α-quartz SiO2(0001) with 9.7 geminal silanols per nm², etch step (*O)2SiF2 + HCl(g) → (*O)SiClF2 + *OH (HCl breaking the Si-O back bond), 1.44 nm² cell; RPBE//r²SCAN+rVV10 (remark: not checked against measurements); adsorption energy E_ads prior to reaction, with negative values for exothermic adsorption: -0.17 eV; reaction energy relative to the separated reactants: 1.14 eV; ΔE (separated reactants → product, best site): 0.70 eV
Si(110), with one H on each top Si atom, etch step H2O2(g) → H2O (near the surface, with no covalent bond to it) + O (on the site's own Si and its neighbour Si), with the surface's Si-Si (the named bond) parted (the first reaction of H2O2 near the Si-Si chain bond of (*Si)(*SiH)SiF2; once the site has reacted with 1 HF), 1.25 nm² cell; r²SCAN+rVV10 (remark: not checked against measurements); adsorption energy ΔE_ads of the unreacted species (more negative = more strongly bound): -0.36 eV; product energy relative to the separated reactants: -5.62 eV